With r²SCAN, we obtain for half-Heusler MnPdTe a closest Mn–Pd contact distance of 2.74 Å and a closest Pd–Te contact distance of 2.74 Å.